DFT results

compound, symmetry, case, theory, remark, result
reaction Cu(cod)* → Cu(cyclo[CH2CH2CHCHCH2CHCHCH])* + H* on Cu(111), -, "cod: 1,5-cyclooctadiene", RPBE//rev-vdW-DF2, "the barrier may be too low, as DFT didn't follow the whole path", activation energy from the adsorbed reactant 1.51 eV
bare amorphous InGaZnO4, -, "Ta atom (bonded to 5 Cl, and to O of the surface) of intact adsorbed TaCl5, coverage 0.86 per nm²", r²SCAN ΔSCF on r²SCAN+rVV10 geometries, "not checked against measurements; one small patch, and a learned potential made the glass; partly dissociated, with a bond stretched by over 18%; a bond of the surface opens; less sure, as electrons probably drifted into a level that the hole pulls down; less sure for a transition metal in a compound", ΔEB(Ta 4f7/2) relative to Ta bound to 5 Cl in TaCl₅(g) -1.08 eV; screening term in ΔEB(Ta 4f7/2) relative to Ta bound to 5 Cl in TaCl₅(g) -0.97 eV
gaseous Hf(EtCp)(NMe2)3, -, name: tris(dimethylamido)(ethylcyclopentadienyl)hafnium, binary-encounter-Bethe (BEB) theory on Hartree-Fock orbitals with an ωB97M-V threshold, not checked against measurements; Hartree-Fock's electronic state may differ from DFT's, electron collisional ionisation rate coefficient in a Maxwellian plasma with kT_e = 2 eV 1.7e-15 m³/s; electron collisional ionisation rate coefficient in a Maxwellian plasma with kT_e = 3 eV 1.1e-14 m³/s; electron collisional ionisation rate coefficient in a Maxwellian plasma with kT_e = 5 eV 6e-14 m³/s; electron collisional ionisation rate coefficient in a Maxwellian plasma with kT_e = 10 eV 3e-13 m³/s
a free-standing (001) film of 6 cation layers cut from polar orthorhombic (Pca21) HfO2, -, "polar axis c, with 2 × (OH⁻ added on the positive face and H⁺ added on the negative face) per 26 Å² cell, faces named by its polarization as cut", r²SCAN+rVV10, "not checked against measurements; the film left that phase as it relaxed, and what it became depends on the search", "effective coordination number in cation layer 1, counted from the positively polarized surface 6.1; effective coordination number in cation layer 2, counted from the positively polarized surface 6.7; effective coordination number in cation layer 3, counted from the positively polarized surface 6.8; effective coordination number in cation layer 4, counted from the positively polarized surface 6.8; effective coordination number in cation layer 5, counted from the positively polarized surface 6.7; effective coordination number in cation layer 6, counted from the positively polarized surface 6.1"
Si(111):H with one H per top Si, -, "etch step (*Si)SiBr3 + HF(g) + H2O(g) → *SiH + H2O(g) + SiBr3F(g) (HF breaking the last Si-Si back bond, with H2O as the proton's relay), 1.15 nm² cell", r²SCAN+rVV10, the saddle covers only a later part of the step, ZPE correction to the activation energy from the adsorbed state -0.03 eV; difference in zero-point vibrational energy between the transition state and the separated reactants 0.12 eV
gaseous Hf(OMe)3, -, name: trimethoxohafnium, binary-encounter-Bethe (BEB) theory on Hartree-Fock orbitals with an ωB97M-V threshold, not checked against measurements; Hartree-Fock's electronic state may differ from DFT's, electron collisional ionisation rate coefficient in a Maxwellian plasma with kT_e = 2 eV 1.2e-15 m³/s; electron collisional ionisation rate coefficient in a Maxwellian plasma with kT_e = 3 eV 5.5e-15 m³/s; electron collisional ionisation rate coefficient in a Maxwellian plasma with kT_e = 5 eV 2.6e-14 m³/s; electron collisional ionisation rate coefficient in a Maxwellian plasma with kT_e = 10 eV 1.2e-13 m³/s
hafnon (hafnium silicate), -, "Hᵢ, charge +1, atom: O with 1 H at 1.00 Å, 1 Si at 1.71 Å and 2 Hf at 2.29 to 2.48 Å, 1.0 Å from the defect", HSE06 ΔSCF on r²SCAN geometries, such values missed their lab check, ΔEB(O 1s) relative to the perfect crystal 2.83 eV
rutile tin dioxide, P4₂/mnm, "F_O-Zn_Sn associate, charge -1, atom: F with 2 Sn at 2.10 to 2.13 Å, 1 Zn at 2.37 Å and 1 O at 2.67 Å, part of the defect", r²SCAN ΔSCF, "such values missed their lab check, which had only other elements", F 1s core-level binding energy shift relative to substitutional F on the O site in charge state +1 -1.30 eV; initial-state F 1s binding-energy shift with respect to the F_O defect with charge +1 -1.39 eV; final-state contribution to the F 1s core-level shift relative to F on the O site in charge state +1 0.09 eV